Computed values

Hf2ZrCo4Ge2Si2 (Immm) by DFT-PBEsol (remark: without LO-TO splitting) → highest zone-center phonon frequency 429 cm⁻¹
ordered Cd0.5Zn0.5Se (P3m1), constrained to the CdZnS2 lattice by DFT-r2SCAN → mean distance to the nearest neighbour 2.408 Å, mean distance from the Se site to its 4 nearest neighbours 2.448 Å
ZnIn2O4 (Cmcm) by DFT-r2SCAN → theoretical band gap 1.33 eV
Mg2VO3 (C2/m) by HISS → net magnetic moment 0.00 μB per atom